Calculated properties

At the r2SCAN+rVV10 level, Ta_6 on bare CoSi2(111) terminated by a Si-Co-Si trilayer (lowest-energy non-flat-lying structure) (remark: the heaped form may be barely stable, or a saddle) shows a minimum Ta–Ta distance within the cluster of 2.37 Å, a closest contact with a surface Si atom of 2.44 Å, a cluster net charge from Bader analysis of 3.35 e, a net Hirshfeld spin moment of the cluster of 0.7 μ_B and an E_adh, frozen free-cluster reference (positive = bound) of 22.50 eV.
According to r2SCAN+rVV10, a 2-atom Ta cluster on the bare NiAl(110) surface (minimum-energy surface-parallel geometry) has a minimum Ta–Ta distance within the cluster of 2.52 Å, a closest contact with a surface Ni atom of 2.44 Å, a cluster net charge from Bader analysis of 0.28 e, a net Hirshfeld spin moment of the cluster of 0.2 μ_B and an E_adh, frozen free-cluster reference (positive = bound) of 8.06 eV.